{"compound": "CrSe4Ta2", "space_group": "#12", "method": "PET-OMat-S (machine-learned potential)", "lowest optical phonon at the zone centre (negative if imaginary) [cm⁻¹]": 83.26}
{"compound": "Pd3TiTeSe7", "space_group": "Cm", "method": "DFT-LDA", "density of states within about 0.4 eV of the Fermi level [states/eV per atom]": 0.396}